When the rhombohedral PtPd2Te6 (10-11) surface (R-3, no. 148) (11.3 Å slab) is calculated with PBEsol, the average DOS within approximately ±0.2 eV of the Fermi level is 0.434 states/eV per atom.